{"formula": "low-density non-crystalline InGaZnO4 (mass density 5.24 g/cm³)", "case": "Ga atom (with a share of the trapped electrons; neighbours O at 1.88, 1.91 and 1.93 Å; nearest metal Zn at 2.51 Å; 1.46 Å from the defect) at an O vacancy (charge 0; the missing O was bonded to 1 In, 1 Ga and 1 Zn; nearest metals Ga at 1.5 Å, Zn at 1.7 Å, In at 2.3 Å, Zn at 3.0 Å and Zn at 3.2 Å)", "xc": "r²SCAN", "remark": "not checked against measurements; a learned potential made the glass; the structure isn't a minimum in HSE06; with the core hole its sign may differ", "Ga 1s binding energy shift in the initial-state approximation, relative to the Ga mean in the pristine film [eV]": 0.21, "defect-induced initial-state shift in the Ga 1s binding energy of the same atom [eV]": 0.12}